Q: What does r²SCAN give for NaSbTe2 (Fd-3m)?
A: The electronic part of the relative permittivity at the r²SCAN level is 13.98.

Task: estimate the r²SCAN result for LiNbO3 (Pna21, orthorhombic).
Answer: electronic part of the relative permittivity at the r²SCAN level 5.02
In experiments on LiNbO3 (R3c), the electronic permittivity is 4.5 (single crystal, at 1060 nm, square of refractive index at 1.06 um).